Computed values

According to DFT (PBE), tetragonal ordered Sn0.25Ge0.75 in P-4m2 ((100) in-plane biaxial strain of +2%) has a lowest zone-center optical phonon frequency (negative if imaginary) of 61.98 1/cm. According to DFT (PBE), rutile SnO2 in P4_2/mnm ((001) in-plane biaxial strain of +1%) has a lowest zone-center optical phonon frequency (negative if imaginary) of 89.26 1/cm. At the SevenNet-l3i5 (machine-learned potential) level, trigonal CuGaOS in P3m1 shows a lowest zone-center optical phonon frequency (negative if imaginary) of 54.13 1/cm. According to r²SCAN+rVV10, α-SnO has a lowest zone-center optical phonon frequency (negative if imaginary) of 117.0 1/cm. At the MACE-MPA-0 (machine-learned potential) level, KInOSe in Pmm2 shows a lowest zone-center optical phonon frequency (negative if imaginary) of 31.08 1/cm. At the GFN1-xTB (tight binding) level, hexagonal BAs in P6_3/mmc (+3% uniaxial deformation along [11-20]) shows a lowest zone-center optical phonon frequency (negative if imaginary) of -189.5 1/cm. At the PBE+D3(BJ) level, tetragonal HgClI in P-4m2 shows a lowest zone-center optical phonon frequency (negative if imaginary) of 10.95 1/cm. At the PET-OMat-S (machine-learned potential) level, rhombohedral Fe3Au3O8 (iron gold oxide) in R32 shows a lowest zone-center optical phonon frequency (negative if imaginary) of -107.4 1/cm. According to SevenNet-l3i5 (machine-learned potential), CsLaTi2S6 in P-6m2 has a lowest zone-center optical phonon frequency (negative if imaginary) of -130.9 1/cm. According to GFN1-xTB (tight binding), monoclinic Ge2Si in C2/m ((001) in-plane biaxial strain of +0.5%) has a lowest zone-center optical phonon frequency (negative if imaginary) of 71.69 1/cm. According to MACE-MPA-0 (machine-learned potential), a 2D sheet of VSe2 (vanadium selenide) (at the lattice parameters of NbSe2) has a lowest zone-center optical phonon frequency (negative if imaginary) of 100.7 1/cm. According to Stillinger-Weber (force field), Cd3Zn3TeS2Se3 in P31m has a lowest zone-center optical phonon frequency (negative if imaginary) of 80.01 1/cm. At the DFT (PBEsol) level, cubic PbHfO3 in Pm-3m shows a lowest zone-center optical phonon frequency (negative if imaginary) of -112.3 1/cm. At the PET-MAD-S 1.6 (machine-learned potential) level, tetragonal AuLi2F3 (gold lithium fluoride) in I4/mmm (remark: doubtful: it relaxed to a cell whose proportions differ from the given one's by over 8%) shows a lowest zone-center optical phonon frequency (negative if imaginary) of -182.6 1/cm. According to PET-OMat-S (machine-learned potential), trigonal CrMoN2 (chromium molybdenum nitride) in P-3m1 has a lowest zone-center optical phonon frequency (negative if imaginary) of -43.99 1/cm. At the optB86b-vdW level, rhombohedral ordered Hg0.5Zn0.5Se in R3m shows a lowest zone-center optical phonon frequency (negative if imaginary) of 27.44 1/cm. According to DFT (PBEsol), ZnO in P42/mnm (at 6 GPa) has a lowest zone-center optical phonon frequency (negative if imaginary) of 18.50 1/cm. According to GFN1-xTB (tight binding), rhombohedral ordered GaP0.5As0.5 in R3m (at the lattice parameters of In2PAs) has a lowest zone-center optical phonon frequency (negative if imaginary) of 47.17 1/cm. At the r2SCAN meta-GGA level, cubic AgCu2Sb (silver copper antimonide) in F-43m (under 6 GPa pressure) shows a lowest zone-center optical phonon frequency (negative if imaginary) of 63.27 1/cm. At the MACE-MPA-0 (machine-learned potential) level, Sn2CSi in P21/m shows a lowest zone-center optical phonon frequency (negative if imaginary) of 51.84 1/cm. At the SevenNet-l3i5 (machine-learned potential) level, tetragonal intermetallic Mn2CoFe in P4/mmm (remark: doubtful: it relaxed to a cell whose proportions differ from the given one's by over 8%) shows a lowest zone-center optical phonon frequency (negative if imaginary) of 173.6 1/cm. According to PET-OMat-S (machine-learned potential), monoclinic ordered In1.5Al1.5N2P in Cm has a lowest zone-center optical phonon frequency (negative if imaginary) of 47.94 1/cm. At the PET-OMat-S (machine-learned potential) level, trigonal ordered In0.5Al0.5N in P3m1 shows a lowest zone-center optical phonon frequency (negative if imaginary) of 148.2 1/cm. According to DFT (PBEsol), cubic Cs2GeCl6 in Fm-3m has a lowest zone-center optical phonon frequency (negative if imaginary) of 50.05 1/cm, an average electronic part of the relative permittivity of 2.997, a zero-frequency electronic refractive index (directional average) of 1.731 and a Δn (n_e − n_o) of 0.000. As measured, it has a refractive index of 1.68 (I1_1, at 589 nm).